a single Pt adatom on clean RuO2(110) (not reacted with the substrate) was studied in RPBE (remark: the same calculation in r2SCAN+rVV10 missed its lab check; the slab's magnetism may be an artefact), where its binding energy relative to the free atom (positive = bound) equals 2.61 eV. Within HSE06+D3(BJ)//r2SCAN+rVV10, Co₁ on α-cristobalite SiO2(101) bearing 4.9 Cl per nm² (not reacted with the substrate) (remark: the same calculation in r2SCAN+rVV10 missed its lab check; an atom lies within the surface; rests on an intact structure that is metastable against reacting with the surface) is found to have a binding energy relative to the free atom (positive = bound) of 0.03 eV. a single Mg adatom on clean ZrN(100) (not reacted with the substrate) was studied in RPBE (remark: the same calculation in r2SCAN+rVV10 missed its lab check), where its binding energy relative to the free atom (positive = bound) equals 0.60 eV. an isolated W adatom on H-terminated Si(100)-(2×1) (one H per dimer atom) (including reactions with the surface) was studied in rev-vdW-DF2 (remark: the same calculation in r2SCAN+rVV10 missed its lab check; an atom lies within the surface; it reacts with the surface, and a lower structure may well be missing), where its binding energy relative to the free atom (positive = bound) equals 5.31 eV. one Sn adatom on adsorbate-free wurtzite ZnO(10-10) (not reacted with the substrate) was studied in GGA-PBEsol (remark: the same calculation in r2SCAN+rVV10 missed its lab check; rests on an intact structure that is metastable against reacting with the surface; the program warned about an electronic state), where its binding energy relative to the free atom (positive = bound) equals 2.54 eV. a single Ru adatom on bare rutile TiO2(110) (not reacted with the substrate) was studied in r2SCAN+rVV10 (remark: this method missed its lab check; the intact adatom is only metastable; depends on the slab's thickness), where its binding energy relative to the free atom (positive = bound) equals 2.57 eV. Within r2SCAN+rVV10, an isolated Re atom adsorbed on the basal plane of single-layer 1T-PtSe2 (not reacted with the substrate) (remark: this method missed its lab check; rests on an intact structure that is metastable against reacting with the surface) is found to have a binding energy relative to the free atom (positive = bound) of 2.19 eV. a single Re adatom on clean NiAl(110) (not reacted with the substrate) was studied in r2SCAN+rVV10 (remark: this method missed its lab check), where its binding energy relative to the free atom (positive = bound) equals 4.10 eV. Within r2SCAN+rVV10, Mg/Mo(110) (single adatom) (not reacted with the substrate) (remark: this method missed its lab check) is found to have a binding energy relative to the free atom (positive = bound) of 2.31 eV. a single Mg adatom on Ta(110) (unreacted with the surface) was studied in r2SCAN+rVV10 (remark: this method missed its lab check), where its binding energy relative to the free atom (positive = bound) equals 2.36 eV. Within HSE06+D3(BJ)//r2SCAN+rVV10, a single Ti adatom on clean Ge(100)-p(2×2) with buckled dimers (including reactions with the surface) (remark: the same calculation in r2SCAN+rVV10 missed its lab check; an atom lies within the surface; it reacts with the surface, and a lower structure may well be missing; the program warned about an electronic state) is found to have a binding energy relative to the free atom (positive = bound) of 4.88 eV. a single Bi adatom on β-Si3N4(10-10) with 4.5 NH2 and 4.5 NH per nm² (not reacted with the substrate) was studied in r2SCAN+rVV10 (remark: this method missed its lab check), where its binding energy relative to the free atom (positive = bound) equals 0.32 eV. Within r2SCAN+rVV10, a single Mo adatom on monolayer 1T-SnS2 (unreacted with the surface) (remark: this method missed its lab check) is found to have a binding energy relative to the free atom (positive = bound) of 4.35 eV.